Simulation summary

An atomically thin sheet of BiI3 (bismuth iodide) was studied in HSE06 hybrid DFT, where its calculated energy band gap equals 3.28 eV.

Within DFT (PBE), orthorhombic B1 Co2 Lu1 V2 in Cmm2, no. 35 is found to have a magnetization M of 0.00 μ_B/atom.

Within DFT (PBE), HfTiNb2N4 in P2/m (+1.5% biaxial strain in the (001) plane) is found to have an average volume per atom of 10.9 Å³ per atom.

rhombohedral Cs2 Ga2 O3 S1 in R-3m, no. 166 was studied in DFT-LDA, where its average electron effective mass equals 0.23 m₀.